Computed values

* hydroxylated wurtzite ZnO(0001) surface with 5.6 OH per nm² in bridge sites, Hf atom (in C6H18HfN3; bonded to 3 N, and to 2 O of the surface) of the adsorbed product of the step O-H* + Hf(NMe2)4 → O-Hf(NMe2)3* + HNMe2, surface coverage 0.92 nm⁻²: r²SCAN ΔSCF on r²SCAN+rVV10 geometries (remark: not checked against measurements; the slab has an unscreened polarization field; the product may have lower forms; less sure for a transition metal in a compound) Hf 4f7/2 ΔBE (initial state) relative to Hf bonded to 4 N in gaseous tetrakis(dimethylamino)hafnium -0.95 eV
* hydroxylated monoclinic HfO2(-111), with 2.3 terminal OH and 2.3 bridging OH per nm², surface Hf atom (bonded to 6 O, and to O of the adsorbate; 1.9 Å below the adsorbate-free surface's top heavy atom; one of 2 alike) beside the adsorbed product of the step Fe(CO)5 → Fe(CO)4* + CO, coverage 0.76 per nm²: r²SCAN ΔSCF on r²SCAN+rVV10 geometries (remark: its lab check passed, but had no case like this; the product may have lower forms; less sure for a transition metal in a compound) Hf 4f7/2 initial-state shift vs. the substrate line 0.14 eV
* 1 ML H(fcc)/Ru(0001), Hf atom (in C12H33HfN4, which has no bond to the surface; bonded to 4 N) of reacted Hf(NEtMe)4 (turned into C12H33HfN4 (with H from the slab, with no bond to the surface)), surface coverage 0.63 nm⁻²: r²SCAN ΔSCF on r²SCAN+rVV10 geometries (remark: not checked against measurements; other products may be lower; less sure for a transition metal in a compound) initial-state part of the Hf 4f7/2 shift (relative to Hf bonded to 4 N in gaseous Hf(NEtMe)4, after adding the adsorbate-free surface's work function) 2.58 eV